Calculated properties

Cu (space group Fm3̄m, #225), (110) surface plane, 7.5 Å slab by PBEsol => work function 4.6 eV [measured: work function 4.7 eV (fcc, (110) face)]
Mn₃Pt (space group P6₃/mmc, #194), (0001) surface plane, 5.9 Å slab by r2SCAN (remark: doubtful) => work function 5.3 eV
TiNbCu₂ (space group P2/m, #10), (100) surface plane, 14.4 Å slab by r2SCAN => work function 3.8 eV
RuCoAl₂ (space group P4/mmm, #123), (110) surface plane, 6.2 Å slab by PBE => work function 4.8 eV
YFe2B2 (space group I4/mmm), (100) surface, 5.4 Å film by vdW-DF-cx => work function 3.9 eV
Nb₂W₂S₄TeSe₃, two-dimensional crystal by PBEsol => work function 5.7 eV
TiSi, (010)-oriented film, ≈8 Å thick, Ti → W substitution at the outermost Ti sites by r2SCAN => work function 4.2 eV
VN, (112̄0)-oriented film, ≈8 Å thick, V → W substitution at the outermost V sites by PBEsol (remark: doubtful) => work function 4.9 eV
D03 Fe₃Si, (110) surface plane, 5.9 Å slab by PBE => work function 4.8 eV
L11 PtPd, (112̄0) surface plane, 7.0 Å slab by PBE => work function 4.9 eV
ThPd2Si2 (space group I4/mmm), (100) surface, 10.4 Å film by r2SCAN => work function 4.1 eV
Al₂CS (space group R3m, #160), (112̄0) surface plane, 5.2 Å slab by PBE => work function 4.2 eV
TaVSn₂S₈, two-dimensional crystal by PBEsol => work function 5.8 eV
PdTe, (11-20) film, about 10 Å thick, with Pt for the outermost Pd by HSE06 => work function 5.0 eV
TiCrSb2 (space group P-3m1), (11-20) surface, 4.0 Å film by PBEsol => work function 4.9 eV
GaSbP₂ (space group Ima2, #46), (100) surface plane, 9.6 Å slab by PBE+D3 => work function 4.9 eV
Ti₂VMoN₂ (space group Imm2, #44), (100) surface plane, 4.0 Å slab by PBEsol => work function 3.6 eV
NiAs-type PtSb (space group P6₃/mmc, #194), (112̄0) surface plane, 4.2 Å slab by PBE => work function 4.0 eV
SrBiS₂F, As_S (4-fold site) in a sheet, 12.5% As doping by PBEsol (remark: doubtful) => work function 5.3 eV
löllingite-type RuAs₂, (100) surface plane, 10.9 Å slab by PBEsol => work function 4.8 eV
TiNbO₄ (space group Cmmm, #65), (100) surface plane, 6.6 Å slab by r2SCAN => work function 4.7 eV
NiAg, (110)-oriented film, ≈8 Å thick, Ag → Li substitution at the outermost Ag sites by vdW-DF2 => work function 3.1 eV
TiSnS₂Se₂ (space group C2/m, #12), two-dimensional crystal, thickness 1 layer by PBE+D3(BJ) => work function 5.8 eV
GaAl₂N₂As (space group I4̄m2, #119), (100) surface plane, 10.1 Å slab by LDA => work function 3.9 eV
BaCaSi₄ (space group C222₁, #20), (110) surface plane, 19.5 Å slab by PBE => work function 2.3 eV
ZrTiSi₂ (space group Pmn2₁, #31), (100) surface plane, 9.2 Å slab by PBE => work function 3.7 eV
HfN (space group P6₃/mmc, #194), (101̄0) surface plane, 5.5 Å slab by PBEsol (remark: doubtful) => work function 3.9 eV [measured: HfN (Fm-3m): work function 3.7 eV]
YIn₃, (111)-oriented film, ≈10 Å thick, In → Tl substitution at the outermost In sites by PBE => work function 3.8 eV
ZrMoN₂ (space group P6̄m2, #187), (112̄0) surface plane, 7.5 Å slab by PBE => work function 3.7 eV
NiTeSe (space group P3m1, #156), (112̄0) surface plane, 5.6 Å slab by r2SCAN => work function 5.0 eV
TiNbSi₄ (space group F222, #22), (110) surface plane, 4.1 Å slab by PBE => work function 4.1 eV
ZrTe₂ (space group P3̄m1, #164), two-dimensional crystal, thickness 1 layer by optB88-vdW => work function 5.1 eV